When sulfur replacing phosphorus (site 5 of 5) in Al6P5Sb (space group P3m1) (substitution level 1/15) is calculated with DFT-PBEsol, the energy of substitution is 0.25 eV. We ran DFT-HSE06 on Se substituting for O (site 2 of 5) in K2N2O5 (space group P1) (1 in 20) and found that its energy of substitution is 2.39 eV. We ran SCAN+rVV10 on Sb substituting for Se (next to 1 Hg and 3 Mg) in MgHgSe2 (space group Pmn21) (1 in 16) (remark: doubtful: it includes the strain energy of another functional's geometry) and found that its energy of substitution is 2.99 eV. When bismuth replacing silicon in Mg2Pd3Si (space group R-3m) (substitution level 1/4) is calculated with DFT-HSE06, the energy of substitution is 1.44 eV. We ran DFT-HSE06 on Au substituting for Ni in NiGa5 (space group I4/mcm) (1 in 4) (remark: doubtful) and found that its energy of substitution is 0.85 eV. We ran DFT-r2SCAN on antimony replacing molybdenum in WC-type MoC (substitution level 1/18) and found that its energy of substitution is 5.93 eV. We ran vdW-DF-C09 on yttrium replacing barium in Ba6IrPt2 (space group R-3) (substitution level 1/24) (remark: doubtful: it includes the strain energy of another functional's geometry) and found that its energy of substitution is -0.54 eV. When germanium replacing oxygen (site 3 of 3) in SrTa4O11 (space group P6_322) (substitution level 1/22) is calculated with DFT-PBEsol, the energy of substitution is 7.79 eV. When aluminum replacing carbon (site 1 of 2) in SrZnC2N4 (space group P2_1/m) (substitution level 1/8) is calculated with vdW-DF (remark: doubtful: it includes the strain energy of another functional's geometry), the energy of substitution is 2.41 eV. We ran TM on Cu substituting for Bi in rhombohedral BiAlO3 (space group R3c) (1 in 8) (remark: doubtful: it includes the strain energy of another functional's geometry) and found that its energy of substitution is 4.01 eV. When cadmium replacing sodium (7-fold site) in Na2PdS2 (space group Cmc2_1) (substitution level 1/12) is calculated with PET-OMat-S+D3(BJ) (machine-learned potential), the energy of substitution is 1.34 eV. When sodium replacing indium in orthorhombic InVO4 (substitution level 1/6) is calculated with DFT-PBEsol, the energy of substitution is 4.09 eV.